Computed values

- a-InGaZnO4 model prepared by cooling at 3 K/ps, In atom (bonded to 6 O; 3.84 Å from the defect) at an O vacancy holding two H (charge 0; as two H on metals; the missing O was bonded to 2 In and 1 Ga; nearest metals Ga at 1.9 Å, In at 2.0 Å, In at 2.5 Å, Zn at 3.1 Å and Ga at 3.4 Å): r2SCAN (remark: such values missed their lab check, which had only other elements; a learned potential made the glass) C_Q (e²qQ/h) of ¹¹⁵In 159 MHz, quadrupole asymmetry parameter η 0.43